{"compound": "TiZrSiGe", "space_group": "Pm, no. 6", "system": "6 GPa", "method": "PBE", "calculated E_gap [eV]": 0.00}
{"compound": "HfZrTi2O8", "space_group": "Cm", "method": "PBEsol", "remark": "doubtful: this method may have relaxed the cell to another structure than the given one", "calculated E_gap [eV]": 2.46}